{"compound": "reaction PhEt* → cyclo[C(CHCH3)CHCHCHCHCH]* + H* on Ru(10-11)", "system": "PhEt: ethylbenzene", "method": "harmonic transition-state theory on rev-vdW-DF2", "remark": "this method missed its lab check on barriers", "log10 of the forward rate constant in s⁻¹ (200 °C)": 12.7, "log10 of the forward rate constant in s⁻¹ (300 °C)": 12.8, "log10 of the forward rate constant in s⁻¹ (400 °C)": 12.8, "log10 of the backward rate constant in s⁻¹ (300 °C, per site at unit coverages)": 6.6, "log10 of the reaction probability per collision from the gas (300 °C)": 0.0}